Computed values

- ScTi2Fe3 (P4/mmm), (110) surface, 12.5 Å film: PBEsol surface energy σ 2.51 J/m2
- TaNb6Ru7 (C2/m): r²SCAN formation energy -0.35 eV per atom
- ZrPtAl (P-62c), neutral point defect Xe_i, relative to the pure elements, supercell of 36 atoms: PET-OMAD-S (machine-learned potential) formation energy 10.00 eV
- Ba4Au3Zn (Pmm2): r²SCAN density of states within about 0.4 eV of the Fermi energy 0.745 states/eV per atom
- CaLa2HfO6(0 1 0) slab (P2_1/c), t_film = 6.0 Å: HSE06 surface energy σ 1.03 J/m2
- WMn2 (Fd-3m), point defect Ti_Mn, 1/16 substitution: HSE06 (remark: doubtful: the cell isn't fully relaxed) ΔE_sub -2.10 eV
- Ta2Nb2MoSe10 (R3m), neutral point defect v_Ta (site 2 of 2), 45-atom host supercell: r2SCAN+D3(BJ) density of states within about 0.4 eV of the Fermi energy 0.541 states/eV per atom
- Ti4NiPt3Ge4 (P-43m): GW (G₀W₀@r2SCAN) theoretical bandgap energy 1.09 eV